Simulation summary

Calculations on the gas-phase reaction Sr(NEtMe)2 → Sr(NEtMe) + NEtMe with PBE0-D3(BJ) yield a Sr-N distance to the leaving ligand in the reactant of 2.303 Å, a total Wiberg-Mayer bond order to the leaving ligand of 0.35, a relaxed force constant of the bond that breaks of 149 N/m, a Bader charge on the leaving ligand in the reactant of -0.78 e and an electronic dissociation energy to unrelaxed fragments of 254 kJ/mol.